{"compound": "substrate-free ultrathin film of anatase-type TiO2 (parent space group I41/amd, (101) orientation, 6 cation layers)", "system": "(2×1) surface supercell, unpassivated, 2 Lu_Ti + 1 V_O per 39 Å², dopants in the top cation layer", "method": "one-shot HSE06 on r2SCAN+rVV10 orbitals and geometries", "remark": "not checked against measurements; the k-mesh can miss a band edge; 4f levels left out", "ionisation energy (face near the dopants) [eV]": 7.34, "ionisation energy (far face) [eV]": 8.39}
{"compound": "4H-silicon carbide", "space_group": "P6_3mc", "system": "beryllium–fluorine complex (Be_Si–F_i), 4H polytype, charge 0, spin 1/2, on the hexagonal site of Si, about Cs symmetry, nucleus: Si with 4 C at 1.85 to 1.91 Å, 1.85 Å from the atom with the most spin, mean of 2 alike", "method": "DD-PBE0 on HSE06 geometries", "net spin on the atom (in its Voronoi cell) [electrons]": 0.005}
{"compound": "diamond cubic silicon", "space_group": "Fd-3m", "system": "gold–selenium complex (Au_Si–Se_Si), total spin moment of 1 μB in the 0 charge state and 0 μB in the -1 charge state", "method": "HISS", "remark": "such values missed their lab check", "emission width at 0 K (hole capture at charge -1) [eV]": 0.12}
{"compound": "adsorbate-free Cu (111) facet", "system": "Cl atom (bonded to Al; Cl-Al 2.08 Å) of intact adsorbed Al2Cl6, surface coverage 1.14 nm⁻²", "method": "r2SCAN on r2SCAN+rVV10 geometries", "remark": "partly dissociated, with a bond stretched by over 18%; at best metastable, as a reacted form is lower", "Bader charge of Cl (ground state) [e]": -0.78}
{"compound": "single Ti atom adsorbed at an A-type, square-microfaceted step of Ir(111)", "method": "transition-state theory on RPBE with r2SCAN+rVV10's prefactor", "remark": "the same calculation in r2SCAN+rVV10 missed its lab check on barriers", "rate per path of hopping along the step's foot (25 °C) [s⁻¹]": 10, "rate per path of hopping along the step's foot (100 °C) [s⁻¹]": 2200, "rate per path of hopping along the step's foot (250 °C) [s⁻¹]": 1e+06, "rate per path of hopping along the step's foot (400 °C) [s⁻¹]": 3.1e+07}
{"compound": "the reaction AlCpI2* → AlCpI* + I* on Al/Cu-terminated θ-CuAl2(101)", "method": "optB88-vdW//rev-vdW-DF2", "remark": "this method puts whole depositions too far uphill", "reaction energy (each species adsorbed separately) [eV]": 0.05}
{"compound": "gaseous SbH2(NMe2)", "system": "name: (dimethylamido)dihydridoantimony", "method": "binary-encounter-Bethe (BEB) theory on G0W0 levels//ωB97X-D3(BJ)", "remark": "not checked against measurements", "total electron-impact ionization cross section at 70 eV [Å²]": 14.2, "total electron-impact ionization cross section at 100 eV [Å²]": 13.5, "total electron-impact ionization cross section at 200 eV [Å²]": 10.3, "total electron-impact ionization cross section at 500 eV [Å²]": 5.88, "total electron-impact ionization cross section at 1000 eV [Å²]": 3.52}
{"compound": "the gas-phase reaction Mo(MeCp)(CO)(NO) + Si(NH2)(OSiH3)3 → MoH(NHSi(OSiH3)3)(MeCp)(CO)(NO)", "system": "second reactant: a molecular model of an amino group on oxide; surface modeled: silicon oxynitride", "method": "ωB97X-D3(BJ)", "remark": "the path may end in a higher isomer of the product", "Hirshfeld charge on the Mo in the product [e]": 0.49}
{"compound": "CH3CH2OH* dissociation to CH3CHOH* and H* on the Rh(111) surface with 1.9 preadsorbed EtCp ligands per nm²", "system": "1.57 nm² surface supercell", "method": "RPBE//rev-vdW-DF2", "reverse activation barrier from the separately adsorbed products [eV]": 0.70}
{"compound": "initially bare MgO(100) after substitution of 2.8 O/nm² by S", "system": "surface unit cell of 1.41 nm²", "method": "r2SCAN+rVV10", "highest occupied level of the slab's upper half (relative to vacuum) [eV]": -6.45, "lowest unoccupied level of the slab's upper half (relative to vacuum) [eV]": -1.80}
{"compound": "cobalt disilicide (CoSi2)", "space_group": "Fm-3m", "system": "iridium diffusion via vacancies, initial configuration Ir on Si site plus V(Si), ground-state pair has Ir shifted to the Co site", "method": "optB86b-vdW on r2SCAN geometries", "remark": "not checked against measurements; the host rearranges differently round the pair and the lone vacancy", "solute-vacancy binding energy (positive if they attract) [eV]": 0.39}
{"compound": "C vacancy near the interface of SiO2 on the (1-100) face of 4H-SiC", "system": "4H-SiC, 0.2 Å in from interface 2, bonding 1 O + 3 Si", "method": "HSE", "remark": "one site in one model; a metastable level; the defect moves or rebonds away from this site; includes a wider rearrangement of the stack; this method missed its lab check", "transition level above valence band of 4H-SiC (+2/+1) [eV]": 0.54, "transition level below conduction band of 4H-SiC (+2/+1) [eV]": 2.60, "transition level above valence band of amorphous SiO2 (+2/+1) [eV]": 3.04, "transition level below conduction band of amorphous SiO2 (+2/+1) [eV]": 4.44, "transition level above valence band of 4H-SiC (+1/0) [eV]": 0.09, "transition level below conduction band of 4H-SiC (+1/0) [eV]": 3.05}
{"compound": "short-circuited capacitor of tetragonal P4mm PbZr0.5Ti0.5O3(001) with Ni-terminated NiAl(001) electrodes", "system": "17 cation planes thick, ending in (Zr,Ti)O2, ordered alloy, CsCl-type NiAl strained to fit the film, abrupt single-domain model, planes counted from the interface that the polarization points away from", "method": "r2SCAN+rVV10", "remark": "not checked against measurements", "out-of-plane polar cation-anion offset in cation plane 1 [Å]": 0.31, "out-of-plane polar cation-anion offset in cation plane 2 [Å]": 0.36, "out-of-plane polar cation-anion offset in cation plane 3 [Å]": 0.31, "out-of-plane polar cation-anion offset in cation plane 4 [Å]": 0.40, "out-of-plane polar cation-anion offset in cation plane 5 [Å]": 0.31, "out-of-plane polar cation-anion offset in cation plane 6 [Å]": 0.40}
{"compound": "bare Pd(111)", "system": "Si atom (in SiH; bonded to H, and to 3 Pd of the surface; one of 2 alike) of reacted Si2H6 (split into 2 × SiH (on Pd) and 4 × H (on Pd)), coverage 0.95 per nm²", "method": "r2SCAN ΔSCF on r2SCAN+rVV10 geometries", "remark": "its lab check passed, but had no case like this; other products may be lower", "core-level Si 2p3/2 binding energy (from the Fermi level, calibrated to one measured line) [eV]": 99.55}
{"compound": "the aqueous oxidation of the Si-Si bond of SiH(OH)2-SiH3 (a cluster model of silicon) by H2O2 with NH3", "system": "3 further explicit waters, etchant at 1 mol/L, its parts already together, multistep oxidation", "method": "ωB97M-V/C-PCM//B3LYP-D4", "remark": "this method missed its lab check; the change with temperature is unreliable", "log10 of the Eyring rate per bond in s⁻¹ (80 °C, 1 mol/L of preassociated etchant)": 4.3}
{"compound": "polar Pca2_1 Hf0.5Zr0.5O2(001) slab between the Ti faces of two TiN(111) electrodes shorted together", "system": "8 cation planes thick, ordered alloy, at -1% biaxial strain, rock-salt TiN strained to fit the film, abrupt single-domain model, polarization counted from cubic fluorite", "method": "LDA on r2SCAN+rVV10 geometries", "remark": "not checked against measurements", "out-of-plane electric field in the film (negative if it opposes the polarization) [MV/cm]": 0.3}
{"compound": "reaction Ti(CH3CH(CH3)O)4* → Ti(CH3CH(CH3)O)3(CH3C(CH3)O)* + H* on Si-terminated C54-TiSi2(111) precovered with 13.2 H per nm²", "system": "1.82 nm² surface supercell", "method": "harmonic transition-state theory on RPBE//rev-vdW-DF2", "remark": "the layer has a lower arrangement that the search missed; the surface itself rearranges; the layer rearranges into a higher form than its reference, and a lower one may exist; the search may have missed a lower arrangement of the layer; may include a further rebuilding of the surface; may be too fast, as any rise to the separated fragments isn't counted", "log10 of the reaction probability per collision from the gas (300 °C, if the layer doesn't block it)": -30.3}
{"compound": "dangling bond of N3≡Ga• type near the SiO2 interface with both polar faces of GaN", "system": "0.7 Å into the GaN from interface 1, the Ga face, (0001), of GaN against SiO2, total charge 0, reaction: Ga• + HCl → Ga-Cl + H", "method": "r2SCAN+rVV10", "remark": "one path at one site in one model; the released atom ends up bonded, not free; an end point may not be fully relaxed; the path dips below its start; not checked against measurements", "energy of the initial state relative to the neutral dangling bond alone and HCl in the gas [eV]": 0.14}
{"compound": "low-density a-InGaZnO4 (ρ = 5.24 g/cm³)", "system": "O atom (of a hydroxyl; neighbours Zn at 1.91 Å (which has 3 O), Zn at 1.95 Å (4 O); H at 0.968 Å; 0.97 Å from the defect) at interstitial H (charge +1; as a hydroxyl; nearest metals Zn at 2.5 Å, Zn at 2.6 Å, Ga at 3.3 Å, Zn at 3.4 Å and In at 3.4 Å), 1 eV smearing, energy calibration from the experimental ZnO peak position", "method": "r2SCAN with a full core hole", "remark": "not checked against measurements; a learned potential made the glass; includes a lasting rearrangement of the glass", "peak cross-section of the O K-edge absorption (1st of 2 peaks) [Mb]": 1.81, "peak cross-section of the O K-edge absorption (2nd of 2 peaks) [Mb]": 0.65}
{"compound": "cubic gallium phosphide", "system": "tin-on-phosphorus substitution (Sn_P), q = +1, S = 1, approx. C3v", "method": "PBEsol on HSE06 geometries", "remark": "the ground state is unsure", "net spin on all the Ga atoms [electrons]": 0.56, "net spin on all the P atoms [electrons]": 1.02, "net spin on all the Sn atoms [electrons]": 0.42}
{"compound": "a-Al2O3 on a-In3GaZn2O8", "system": "O atom (bonded to 1 Ga at 1.84 Å and 2 In at 2.15 to 2.18 Å; 5.1 Å from the defect's centre; 1.3 Å into the amorphous In3GaZn2O8 from the interface) at an O vacancy (charge 0; 1.1 Å into the amorphous In3GaZn2O8 from the interface) in a stack", "method": "r2SCAN ΔSCF on HSE06 geometries", "remark": "atoms' shifts narrowly missed their lab check; one small model of the interface; includes a wider rearrangement of the stack; atoms move off their sites", "core-level O 1s binding-energy shift (relative to the same atom without the defect) [eV]": -0.04}
{"compound": "gaseous CrCp(OH)", "system": "name: (cyclopentadienyl)(hydroxo)chromium", "method": "binary-encounter-Bethe (BEB) theory on Hartree-Fock orbitals with an ωB97M-V threshold", "remark": "not checked against measurements", "peak total electron-impact ionization cross section [Å²]": 15.6, "electron energy at the peak of the ionization cross section [eV]": 80}
{"compound": "Sn–O bond cleavage in Sn(OH)3-OSn(OH)3 (a cluster model of SnO2) by F⁻ in aqueous solution", "system": "no further explicit waters, etchant at 1 mol/L, an alternative to the lowest path found, a path on which the metal first binds the new group", "method": "ωB97M-V/SMD//B3LYP-D4", "remark": "this method missed its lab check; the metal has fewer neighbors than in many solids, so may react far more easily than its film; the metal may hold too few waters; with so few waters the barrier may be far off; ωB97M-V's barriers on metals are below measured ones; forms with a further bridge, which can be much lower, were left out", "Gibbs energy barrier at 25 °C (largest rise from the reactants or any minimum reached first) [kJ/mol]": 113.4}
{"compound": "CF2 adsorption complex on an isolated two-dimensional MoSe2 single layer", "system": "molecular adsorption, coverage 0.66 nm⁻²", "method": "r2SCAN+rVV10", "net Bader charge on the adsorbate [e]": -0.04, "vacuum level shift on adsorption [eV]": -0.04}
{"compound": "monoclinic HfO2", "space_group": "P21/c", "system": "Sn on Hf's site next to Sr on Hf's site, in its lowest form at each charge", "method": "HSE", "remark": "not checked against measurements", "lowest principal value of the elastic dipole (positive if it expands the crystal) (charge -2, Fermi level at the valence band top) [eV]": 13.7, "middle principal value of the elastic dipole (positive if it expands the crystal) (charge -2, Fermi level at the valence band top) [eV]": 16.4, "highest principal value of the elastic dipole (positive if it expands the crystal) (charge -2, Fermi level at the valence band top) [eV]": 31.8}
{"compound": "amorphous GeO2 network", "system": "reaction Ge-O + CH3OH → Ge-OCH3 + H-O of one molecule with one Ge-O bond, one bond chosen as representative, 1.76 Å long, coordination 4 O at the attacked Ge and 2 Ge at the leaving O, angle at that O 116°", "method": "PBE0-D3(BJ) on r2SCAN+rVV10 geometries", "remark": "a learned potential made the glass", "calculated gap of the cell at Γ (before the molecule comes) [eV]": 6.01, "calculated gap of the cell at Γ (with the molecule beside it, before it reacts) [eV]": 5.71, "calculated gap of the cell at Γ (in the product) [eV]": 5.23}
{"compound": "HfZrO4", "space_group": "Pc", "system": "Si on Hf's site next to W on Hf's site, polar orthorhombic phase, Hf and Zr in alternate (001) planes, charge -1, spin 3/2, about C1 symmetry, nucleus: Si with 4 O at 1.65 to 1.68 Å, part of the defect, 3.91 Å from the atom with the most spin", "method": "HSE", "remark": "the isotropic part lacks core polarization", "principal ²⁹Si hyperfine value (smallest in size) [MHz]": -0.11, "principal ²⁹Si hyperfine value (middle in size) [MHz]": -0.25, "principal ²⁹Si hyperfine value (largest in size) [MHz]": -0.88}
{"compound": "c-boron nitride", "system": "sulfur–vacancy complex (S_N–V_B), lowest-energy structure taken separately for each charge", "method": "HSE", "remark": "not checked against measurements", "transition level above the valence band top at a hydrostatic volume change of -1.5% (-1/-2) [eV]": 3.511, "transition level above the valence band top at a hydrostatic volume change of +1.5% (-1/-2) [eV]": 3.305, "transition level above the valence band top at -2% biaxial strain in the (001) plane in the most favourable orientation (-1/-2) [eV]": 3.530, "transition level above the valence band top at +2% biaxial strain in the (001) plane in the most favourable orientation (-1/-2) [eV]": 3.028, "transition level above the valence band top at -1% strain under uniaxial stress along [110] in the most favourable orientation (-1/-2) [eV]": 3.459, "transition level above the valence band top at +1% strain under uniaxial stress along [110] in the most favourable orientation (-1/-2) [eV]": 3.349}
{"compound": "P-4m2 phase of Si3Ge with antimony substituted for 1.04% of its silicon atoms (3.8×10²⁰ dopants per cm³)", "system": "ordered alloy, periodic neutral dopants, site beside 2 Si and 2 Ge, undoped r2SCAN lattice, site symmetry mm2, no SOC", "method": "LAK on r2SCAN geometries", "remark": "not checked against measurements; another form is close in energy, and other methods may prefer it", "number of free electrons per dopant": 1}
{"compound": "non-crystalline In-Ga oxide of metal composition In:Ga = 1:5", "system": "Ga atom (neighbours O at 1.82, 1.83, 1.83 and 1.84 Å; nearest metal Ga at 2.83 Å; 2.02 Å from the defect) at an O vacancy (charge +2; the missing O was bonded to 3 Ga; nearest metals Ga at 2.0 Å, Ga at 2.0 Å, Ga at 2.3 Å, Ga at 2.8 Å and Ga at 3.0 Å)", "method": "HSE06 ΔSCF on r2SCAN geometries", "remark": "not checked against measurements; a learned potential made the glass; without the cell's charged background, about 0.2 eV higher per unit of positive charge", "core-level Ga 2p binding-energy shift (relative to its element's mean in the defect-free film) [eV]": 0.39}
{"compound": "wurtzite ZnO", "space_group": "P63mc", "system": "Pb on Zn's site, charge +1, spin 1/2, about C3v symmetry, nucleus: Zn with 4 O at 1.95 to 2.00 Å, 3.32 Å from the atom with the most spin, mean of 3 alike", "method": "DD-PBE0 on HSE06 geometries", "quadrupole coupling eQVzz/h of ⁶⁷Zn [MHz]": 10.3, "net spin on the atom (in its Voronoi cell) [electrons]": 0.001}
{"compound": "non-crystalline In-Zn oxide of metal composition In:Zn = 1:5", "system": "Zn atom (bonded to 4 O; 3.95 Å from the defect) at an O vacancy holding one H (charge +1; as H on metal; the missing O was bonded to 2 In and 2 Zn; nearest metals Zn at 2.0 Å, Zn at 2.0 Å, In at 2.2 Å, In at 2.9 Å and Zn at 3.2 Å)", "method": "LAK on r2SCAN geometries", "remark": "such values missed their lab check; a learned potential made the glass", "quadrupole coupling C_Q of ⁶⁷Zn [MHz]": 25.4}